Compound; Symmetry; Case; Functional; H-Si bond distance at the defect in the 64-site cell with one k-point [Å]
diamond cubic silicon; Fd3̄m, #227; H-Te pair (Hᵢ–Te(Si)), charge +1, C3v symmetry; HSE06 at r²SCAN's lattice; 1.531